First-principles data

TiTaB₃ (Cmcm) by DFT-r2SCAN → DOS within ~0.4 eV of E_F 0.172 states/eV per atom
HfZr₅NbN₇ (R3m), neutral Zr-site vacancy (site 2 of 5), supercell size: 42 atoms by DFT-r2SCAN → DOS within ~0.4 eV of E_F 0.295 states/eV per atom
Ca₂Rh₄NiB₄ (Fmmm), Zr dopant on a Ca site, site fraction 1/8 by TM → DOS within ~0.4 eV of E_F 0.248 states/eV per atom
Ca₂Ir₃O₈ (R3̄m), neutral Ir-site vacancy, supercell size: 26 atoms by DFT-r2SCAN → DOS within ~0.4 eV of E_F 0.625 states/eV per atom
MnFe₂Al (Fm3̄m), vanadium dopant on a Mn site, site fraction 1/8 by DFT-r2SCAN (remark: not the ground state; doubtful) → DOS within ~0.4 eV of E_F 0.949 states/eV per atom, electron spin polarization in an energy window around E_F -47.16 %, net μ_spin per cell 56.27 μB, maximum atom-resolved spin moment 2.795 μB
MnFe₃N₄ (I4̄2m) by DFT-PBEsol → DOS within ~0.4 eV of E_F 0.800 states/eV per atom
W2TiSi2C5 (R3m), B substituting for C (site 3 of 5), 1 in 20 by SOGGA11 → DOS within ~0.4 eV of E_F 0.396 states/eV per atom
Ba₂Nb₅O₉ (P4/mmm), Au dopant on a Nb site (5-fold site), site fraction 1/10 by v2-sregTM → DOS within ~0.4 eV of E_F 0.137 states/eV per atom